DFT results

KBi(NH$_{3}$) in Cm, no. 8 was studied in r2SCAN, where its first-neighbor distance r(N–H) equals 1.02 angstrom, its first-neighbor distance r(K–N) equals 2.97 angstrom and its NN Bi–Bi separation equals 3.05 angstrom.
Within r2SCAN, Ba$_{7}$In$_{2}$Se$_{6}$F$_{8}$ in C2/m, no. 12 is found to have a rate of change of the band gap with pressure of 31.9 meV/GPa, a computed band gap volume deformation potential of -1.32 eV, a computed dE_g^dir/d ln V of -1.32 eV and an inverse volume compressibility of 41.5 GPa.
Within r²SCAN+rVV10, Bi$_{4}$Sb$_{3}$Te in Pm, no. 6 is found to have an elastic constant C$_{11}$ of 54.4 GPa, an elastic constant C$_{12}$ of 22.3 GPa, an elastic constant C$_{13}$ of 31.2 GPa, an elastic constant C$_{22}$ of 73.3 GPa, an elastic constant C$_{23}$ of 40.3 GPa and an elastic constant C$_{33}$ of 56.5 GPa.
Within r²SCAN+U, RbFe(SO$_{4}$)$_{2}$ in C2/m, no. 12 is found to have an E$_{hull}$ of 0.0 meV/atom and a density of 3.17 g/cm^3.
Within r²SCAN+rVV10, Cs3BaGe2Br9 in P-3m1 is found to have an atomic volume of 37.9 Å³ per atom.
Sc$_{5}$Al$_{2}$Sn in I4/mcm, no. 140 was studied in r2SCAN, where its computed band gap equals 0.00 eV.
Within r2SCAN, Ta$_{2}$NbB$_{2}$ in P4/mbm, no. 127 is found to have a L* of 77, a CIE a* of 2, a CIELAB b* (+ yellow, − blue) of 1 and a metric chroma C*$_{ab}$ of 2.
Hf$_{3}$Pt$_{4}$Si$_{4}$ in Immm, no. 71 was studied in r2SCAN, where its average volume of hafnium atoms by Bader partitioning equals 13.7 Å^3, its average volume of platinum atoms by Bader partitioning equals 20.6 Å^3 and its average volume of silicon atoms by Bader partitioning equals 13.1 Å^3.
Zr$_{6}$C$_{5}$ in P3$_{1}$12, no. 151 was studied in r2SCAN, where its computed band gap equals 0.00 eV.
Within r2SCAN, Cr$_{3}$P in I$\bar{4}$, no. 82 is found to have a ρ × λ (worst axis) of 158 ×10⁻¹⁶ Ω m².
Within r²SCAN+U+rVV10, Na3Tl3VI8 in R-3m is found to have a magnetic moment of 0.00 μ_B/atom.
Within r²SCAN+rVV10, RbAgS$_{4}$ in P2$_{1}$2$_{1}$2$_{1}$, no. 19 is found to have a ΔE$_{f}$ of -0.46 eV/atom.
Within r2SCAN, CuGaHfSe$_{3}$ in Cmcm, no. 63 is found to have an average QTAIM charge of Cu of 0.32 e, an average QTAIM charge of Ga of 0.63 e, an average QTAIM charge of Hf of 2.06 e and an average QTAIM charge of Se of -1.00 e.
MgMnAu6 in C2/m was studied in r2SCAN, where its plasma energy equals 5.83 eV, its root-mean-square Fermi velocity equals 8.51 ×10⁵ m/s, its ρλ equals 13.1 ×10⁻¹⁶ Ω m², its smallest intraband plasma frequency equals 5.27 eV, its ħω_p (max) equals 6.44 eV and its figure of merit ρλ along the optimal transport axis equals 10.8 ×10⁻¹⁶ Ω m².
Within HSE06, Rb$_{3}$Y$_{3}$PaSe$_{8}$ in R$\bar{3}$m, no. 166 is found to have a computed E$_{g}$ (direct) of 2.06 eV.
Ba$_{2}$NpF$_{8}$ in C2/m, no. 12 was studied in r2SCAN, where its m*$_{DOS}$ (electrons) equals 25 m₀, its effective DOS N$_{c}$ (T = 300 K) equals 3.1e+21 cm⁻³, its energy of the next same-spin conduction band above the lowest conduction band equals 0.14 eV, its spin splitting between the conduction band edges equals 0.87 eV, its hole effective mass m$_{h}$* equals 48 m₀ and its m*$_{DOS}$,h equals 18 m₀.
TlMnAlF$_{6}$ in P312, no. 149 was studied in r²SCAN+U, where its E$_{hull}$ equals 31 meV/atom, its density equals 4.55 g/cm^3 and its formation energy with SOC equals -3.117 eV/atom.
Within r2SCAN, MgCu$_{4}$As$_{2}$ in P4$_{2}$/mnm, no. 136 is found to have an atomic volume of 14.8 Å³ per atom.
K$_{2}$Zn$_{3}$F$_{8}$ in C2/m, no. 12 was studied in r2SCAN, where its atomic volume equals 15.2 Å³ per atom.
Ti$_{3}$GeC in Cmcm, no. 63 was studied in r2SCAN, where its shear modulus G equals 106 GPa, its Young's modulus E equals 262 GPa, its Poisson ratio equals 0.24, its density equals 5.47 g/cm^3, its inverse volume compressibility equals 165 GPa and its universal anisotropy factor A$_{U}$ equals 0.61.
RbBi$_{2}$(SeO$_{3}$)F$_{5}$ in P2$_{1}$/c, no. 14 was studied in r2SCAN, where its electron effective mass along [010] equals 1.1 m₀, its electron effective mass m* parallel to the reciprocal axis a* equals 1.6 m₀ and its electron effective mass along [001] equals 2.2 m₀.
CeAl$_{2}$Ge$_{2}$ in P$\bar{3}$m1, no. 164 was studied in r2SCAN, where its magnetic moment equals 0.00 μ_B/atom.
Within r2SCAN, AgBSe$_{2}$ in Cc, no. 9 is found to have an elastic constant C$_{44}$ of 33.5 GPa, an elastic constant C$_{55}$ of 13.8 GPa, an elastic constant C$_{66}$ of 8.2 GPa, an elastic constant C$_{15}$ of -12.7 GPa, an elastic constant C$_{25}$ of -7.0 GPa and an elastic constant C$_{35}$ of -29.2 GPa.
Sc$_{4}$Pd$_{3}$Al in P4/mmm, no. 123 was studied in r2SCAN, where its Im ε$_{inter}$ at ħω = 3 eV equals 6.6 and its Im ε$_{inter}$ at ħω = 5 eV equals 12.
Sc$_{6}$Ni$_{5}$ in Immm, no. 71 was studied in r2SCAN, where its ΔE$_{f}$ equals -0.40 eV/atom.
ZnIn$_{2}$SnF$_{6}$ in R$\bar{3}$, no. 148 was studied in r2SCAN, where its energy separation between the two highest valence bands equals 1.22 eV.
C$_{14}$H$_{10}$ClN$_{3}$S in P$\bar{1}$, no. 2 was studied in r²SCAN+rVV10, where its conduction-band effective mass equals 12.00 m₀.
KScHBP$_{2}$O$_{9}$ in P$\bar{1}$, no. 2 was studied in r2SCAN, where its electron effective mass at 5° from [1$\bar{1}$0] equals 17 m₀ and its electron effective mass m$_{e}$* at 6° from c equals 33 m₀.
Sc$_{5}$Pt$_{2}$ in Ibam, no. 72 was studied in r2SCAN, where its ΔE$_{f}$ equals -0.87 eV/atom.
ScNiPtSn in F$\bar{4}$3m, no. 216 was studied in r2SCAN, where its L* equals 72, its CIE a* equals 6, its CIELAB b* (+ yellow, − blue) equals 3 and its metric chroma C*$_{ab}$ equals 6.
Within r2SCAN, Zr$_{4}$VZn$_{3}$ in P4/mmm, no. 123 is found to have a Zr 4d PDOS per atom integrated over occupied states of 3.4, a zirconium 4d band centre (filled states only, Fermi level at zero) of -1.75 eV, a V 3d PDOS per atom integrated over occupied states of 3.8, a vanadium 3d band centre (filled states only, Fermi level at zero) of -1.82 eV, a Zn 3d PDOS per atom integrated over occupied states of 9.9 and a zinc 3d band centre (filled states only, Fermi level at zero) of -7.28 eV.
Sr$_{2}$Mg$_{5}$Zn$_{3}$ in Cmc2$_{1}$, no. 36 was studied in r2SCAN, where its Zn 3d PDOS per atom integrated over occupied states equals 10 and its zinc 3d band centre (filled states only, Fermi level at zero) equals -7.30 eV.